First-principles data

r²SCAN run on Pt2Au2IrO5 (Pmn21, No. 31) (remark: the magnetic order is undecided) finished: largest atom-resolved magnetic moment = 0.19 μ_B, saturation magnetisation μ_0M_s = 0.00 T, magnitude of the spin polarisation P at the Fermi energy = 0.00 %, energy change from FM to the most stable non-FM ordering = -2 meV per magnetic atom
r2SCAN+rVV10 run on Pd5As3 (I-43m) finished: theoretical density = 9.18 g cm⁻³, ΔE vs. competing phases = 128 meV per atom, cohesive energy per atom = 4.18 eV atom⁻¹, total DOS at the Fermi energy = 0.44 per eV per atom
r2SCAN+U run on AlRuVO5 (P21/c, No. 14) finished: theoretical density = 5.59 g cm⁻³, ΔE vs. competing phases = 47 meV per atom, total DOS at the Fermi energy = 0.09 per eV per atom
r2SCAN+U+rVV10 run on Bi3NiO6 (P-1, No. 2) finished: formation energy from the elements = -1.3 eV atom⁻¹
r2SCAN+rVV10 run on PH4Br (P4/nmm, No. 129), (221)-oriented surface finished: specific surface energy = 0.3 J/m²
r²SCAN run on La6VN (P4/nmm, No. 129) finished: formation energy from the elements = -0.3 eV atom⁻¹
r2SCAN+rVV10 run on MoS4 (Pm, No. 6) finished: volume per atom = 23 Å3/atom
r2SCAN+rVV10 run on Y3RuSb6 (R-3m, No. 166) finished: magnetic moment per atom = 0.0 μB/atom
r²SCAN run on Ta13Ir12Cu2 (I4/mmm, No. 139) finished: theoretical density = 18.87 g cm⁻³, cohesive energy per atom = 7.85 eV atom⁻¹, total DOS at the Fermi energy = 0.70 per eV per atom
r2SCAN+rVV10 run on Ir2B (Pmmn, No. 59), no spin finished: formation energy from the elements = -0.2 eV atom⁻¹
revTPSS run on VFeRhGa (F-43m) finished: magnetic moment per atom = 0.0 μB/atom
r²SCAN run on Ag2HfSiO5 (Cmcm, No. 63) finished: formation energy from the elements = -2.3 eV atom⁻¹
r²SCAN run on ordered Ga0.2Al0.8N (P63mc, No. 186) finished: magnetic moment per atom = 0.0 μB/atom
r2SCAN+U run on CeFeInCl6 (P42nm, No. 102) finished: formation energy from the elements = -1.7 eV atom⁻¹
r2SCAN+rVV10 run on NbMoMn3P5 (P21/m, No. 11) finished: formation energy from the elements = -0.7 eV atom⁻¹
r²SCAN run on Hf12CrSn5C6 (P-62m, No. 189) finished: formation energy from the elements = -0.8 eV atom⁻¹